First-principles data

Crystal & Space group & System & Functional & Remark & Result \\
\hline
ordered Hf0.5Zr0.5STe & No. 6 & - & PBE+D3(BJ) & - & volume per atom 26.1 Å³ per atom \\
molybdenum(IV) telluride & - & freestanding sheet & hybrid DFT (HSE06) & - & calculated minimum vertical band gap 1.646 eV \\
SnPbF2I2 & No. 99 & - & SCAN & doubtful: it includes the strain energy of another functional's geometry & enthalpy of formation -1.55 eV per atom \\
ordered GaTe0.5Se0.5 & - & freestanding sheet, two monolayers stacked with a 180° twist, tellurium above gallium & r2SCAN+rVV10 & doubtful & conduction band minimum below the vacuum level 4.48 eV \\
ordered Mo0.5W0.5TeSe & No. 156 & SL with (m, n) = (2, 2) & rev-vdW-DF2 & - & enthalpy of formation -0.34 eV per atom \\
AgAuNbTaSc2 & No. 8 & SL with (m, n) = (2, 2) & DFT (PBE) & - & enthalpy of formation -0.10 eV per atom \\
ZrTiWN3 & P3m1 & - & PET-MAD-S 1.6 (machine-learned potential) & doubtful: it relaxed to a cell whose proportions differ from the given one's by over 8% & volume per atom 10.6 Å³ per atom \\
ordered Mo3Si0.5Ge0.5 & No. 200 & SL with (m, n) = (1, 1) & PET-OMat-S (machine-learned potential) & - & B0 234 GPa \\